{"compound": "Ni3Cu", "space_group": "Pmmn", "method": "MACE-MPA-0 (machine-learned potential)", "bulk modulus [GPa]": 164}
{"compound": "cubic LiZrRhSn", "space_group": "F-43m, No. 216", "method": "r2SCAN", "bulk modulus [GPa]": 134}
{"compound": "Cr3Sn", "space_group": "Pm-3n", "method": "PBEsol", "bulk modulus [GPa]": 218}
{"compound": "MnFePtPd", "space_group": "Imm2", "method": "r2SCAN", "bulk modulus [GPa]": 166}
{"compound": "BaRu2AsP", "space_group": "I4mm", "method": "r2SCAN", "bulk modulus [GPa]": 91}
{"compound": "tetragonal Ti3Ru2Al", "space_group": "P4/mmm, No. 123", "method": "PET-OMat-S (machine-learned potential)", "bulk modulus [GPa]": 164}
{"compound": "tetragonal YRh2AlGe", "space_group": "P4/nmm, No. 129", "method": "SevenNet-0 (machine-learned potential)", "bulk modulus [GPa]": 131}
{"compound": "rhombohedral LiBi2NbO6", "space_group": "R3, No. 146", "method": "MACE-MPA-0 (machine-learned potential)", "bulk modulus [GPa]": 51}
{"compound": "tetragonal HfCr4Zn3", "space_group": "P4/mmm, No. 123", "system": "same cell size and shape as HfCr4Al3", "method": "PBEsol", "bulk modulus [GPa]": 116}
{"compound": "KYbS2", "space_group": "P63/mmc", "method": "r2SCAN", "bulk modulus [GPa]": 50}
{"compound": "cubic CoRuAs", "space_group": "F-43m, No. 216", "method": "r2SCAN", "remark": "doubtful", "bulk modulus [GPa]": 198}
{"compound": "trigonal Sc2O", "space_group": "P-3m1, No. 164", "method": "r2SCAN", "bulk modulus [GPa]": 112}
{"compound": "rhombohedral carbonyl sulphide", "space_group": "R3m, No. 160", "method": "HSE06+D3", "bulk modulus [GPa]": 5}
{"compound": "monoclinic BaPbHgO2Br2", "space_group": "Cm, No. 8", "method": "HSE06", "bulk modulus [GPa]": 29}
{"compound": "hexagonal BaCuBi", "space_group": "P6_3/mmc, No. 194", "method": "PBEsol", "bulk modulus [GPa]": 44}
{"compound": "monoclinic Co3Cu3Sn2", "space_group": "Pm, No. 6", "method": "MACE-MPA-0 (machine-learned potential)", "remark": "doubtful: it relaxed to a cell whose proportions differ from the given one's by over 8%", "bulk modulus [GPa]": 150}
{"compound": "trigonal CsRbMgFeH6", "space_group": "P3m1, No. 156", "method": "PET-OMat-S (machine-learned potential)", "bulk modulus [GPa]": 21}
{"compound": "trigonal GaAl2Sb3", "space_group": "P3m1, No. 156", "method": "r2SCAN", "bulk modulus [GPa]": 55}
{"compound": "tetragonal Ta2In3", "space_group": "P4/m, No. 83", "method": "HSE06", "bulk modulus [GPa]": 126}
{"compound": "Fr3CsBrCl3", "space_group": "Amm2", "method": "PET-MAD-S 1.6 (machine-learned potential)", "bulk modulus [GPa]": 10}
{"compound": "tetragonal ordered Sn0.625Si0.375", "space_group": "P-4m2, No. 115", "method": "PBEsol", "bulk modulus [GPa]": 55}
{"compound": "hexagonal Ti4AuAsO2", "space_group": "P-6m2, No. 187", "method": "MACE-MPA-0 (machine-learned potential)", "remark": "doubtful: it relaxed to a cell whose proportions differ from the given one's by over 8%", "bulk modulus [GPa]": 157}
{"compound": "monoclinic Na2ScBiSe2S2", "space_group": "P2/m, No. 10", "method": "PET-MAD-S 1.6 (machine-learned potential)", "bulk modulus [GPa]": 42}
{"compound": "LaSb2O4Cl", "space_group": "P4/mmm", "method": "SevenNet-l3i5 (machine-learned potential)", "bulk modulus [GPa]": 64}